Calculated properties

A neutral vacant Sb site (4-fold site) in BaAgCuSb2 (No. 129) (vs. pure elements, 30 atoms/cell) was studied in hybrid DFT (HSE06) (remark: doubtful: it includes the strain energy of another functional's geometry), where its defect formation enthalpy ΔHf equals 0.75 eV.